First-principles data

Task: estimate the r2SCAN result for trigonal barium disilicide.
Answer: average DOS within approximately ±0.2 eV of the Fermi level 0.275 states/eV per atom and mean Fermi speed 5.723 10⁵ m/s

Task: estimate the rSCAN result for Fe$_3$LaSi$_2$ (#191).
Answer: average DOS within approximately ±0.4 eV of the Fermi level 0.648 states/eV per atom and largest on-site spin moment 2.343 μ_B

Task: estimate the PBEsol result for GaAl$_2$LuO$_6$ (#146).
Answer: volume per atom 10 Å3/atom

Q: What does MACE-MPA-0 (machine-learned potential) give for Co2NiSi6 (C2/c)?
A: The volume per atom is 13 Å3/atom.